* amorphous Al2O3 surface with an OH density of 7.2 nm⁻², reaction SiHCl3 → SiHCl2* + Cl*, simulation cell cross-section 1.11 nm²: rev-vdW-DF2//r²SCAN+rVV10 (remark: r2SCAN+rVV10 missed its lab check on barriers; one patch of a glass that a learned potential made; other bonds change too; the slab has a lower form) ΔE‡ relative to the separated reactants -0.59 eV
* bare W(110) slab, reaction HfCp(NMe2)3 → C11H22HfN3* + H* (by C-H scission; HfCp(NMe2)3 = (cyclopentadienyl)tris(dimethylamido)hafnium) at a full inhibitor layer of 3-hexyne (bound by hexyne → C6H9* + ½ H2; 3.4 per nm²), less one molecule per cell,, simulation cell cross-section 1.48 nm²: optB88-vdW//r²SCAN+rVV10 (remark: not checked against measurements) ΔE‡ relative to the separated reactants 0.04 eV, reaction barrier from the adsorbed state 1.16 eV, ΔE‡ shift of the TS level by the inhibitor (inhibited − uninhibited, best site on each) 2.56 eV, ΔE_r for forming the adsorbed products from the non-interacting reactants -0.40 eV
* amorphous Si3N4, surface groups: 4.3 NH2/nm² + 4.3 NH/nm², reaction [C6H4N3]* + Ru(tmm)(CO)3 → [C6H4N3]Ru(tmm)(CO)2* + CO (Ru(tmm)(CO)3 = tricarbonyl(trimethylenemethane)ruthenium) at a full inhibitor layer of benzotriazole (bound by benzotriazole + NH2* → C6H4N3* + NH3; 3.4 per nm²), simulation cell cross-section 1.16 nm²: ωB97M-V//r²SCAN+rVV10 (remark: not checked against measurements; from a constrained structure, not a true saddle; its edge-sharing tetrahedra may be unusually reactive; one patch of a glass that a learned potential made; the slab has a lower form) ΔE‡ relative to the separated reactants 3.15 eV, reaction barrier from the adsorbed state 3.84 eV
* bare Ru(0001), reaction TiCl4 → TiCl3* + Cl* at a full inhibitor layer of (dimethylamino)trimethylsilane (bound by SiMe3(NMe2) → SiC5H14N* + ½ H2; 1.9 per nm²), less one molecule per cell,, 1.57 nm² cell: optB88-vdW//r²SCAN+rVV10 (remark: not checked against measurements; an unconfirmed saddle) ΔE‡ relative to the separated reactants -2.72 eV, reaction barrier from the adsorbed state 0.43 eV, ΔE‡ shift of the TS level by the inhibitor (inhibited − uninhibited, best site on each) -0.05 eV